Computed values

When monoclinic Ge7Si5 in Pm is calculated with DFT (r2SCAN), the direction-averaged hole mass mh (harmonic mean) is 0.144 m0.
When Hf2Fe2Ir2TlGa in P-4m2 is calculated with mTASK, the density of states N(E) averaged over approximately EF ± 0.4 eV is 0.374 states/eV per atom.